Computed values

Task: estimate the r2SCAN+rVV10 result for ReBrCl3 (Pbca).
Answer: volume 25.6 A^3/atom

Q: What does r²SCAN give for NiAlGe (P4/nmm) (no spin)?
A: The volume is 14.8 A^3/atom.

Task: estimate the r²SCAN result for Mn2Ti3N5 (R-3m).
Answer: volume 9.9 A^3/atom

Q: What does r²SCAN give for AuGaHfO3 (P2_1/c)?
A: The volume is 13.3 A^3/atom.